First-principles data

When outward diffusion of N at the stepped Ru(10-15) surface (1.0 N atoms/nm², from its most stable site up to 2.15 Å deep to that on the surface) is calculated with BEEF-vdW on rescaled rev-vdW-DF2 geometries (remark: the same calculation in rev-vdW-DF2 missed its lab check), the ZPE-uncorrected overall barrier is 0.01 eV.

When an In atom (bonded to 5 O; 3.77 Å from the defect) at an O vacancy holding one H (charge +1; as H on metal; the missing O was bonded to 1 In, 2 Ga and 1 Zn; nearest metals Ga at 1.8 Å, Zn at 1.8 Å, In at 2.2 Å, Ga at 2.9 Å and In at 3.7 Å) in amorphous indium gallium zinc oxide with an atomic ratio of In:Ga:Zn = 2:1:1 is calculated with LAK on r²SCAN geometries (remark: such values missed their lab check, which had only other elements; a learned potential made the glass), the ¹¹⁵In quadrupolar coupling constant C_Q is 222 MHz.

We ran HSE06 on Be on Al's site next to Hf on Al's site in wurtzite AlN (P63mc) (charge -1, spin 1/2, about C1 symmetry) and found that its total spin population on the Al atoms is 0.31 electrons, its total spin population on the Be atoms is 0.00 electrons, its total spin population on the Hf atoms is 0.39 electrons and its total spin population on the N atoms is 0.29 electrons.

When substitutional iridium on the aluminum site in zinc blende aluminum phosphide (F4̄3m) is calculated with r2SCAN, the nearest-neighbour Ir–P distance, charge state +2 is 2.29 Å, the off-centre displacement of the Ir atom at charge +2 is 0.04 Å, the nearest-neighbour Ir–P distance, charge state +1 is 2.31 Å and the off-centre displacement of the Ir atom at charge +1 is 0.05 Å.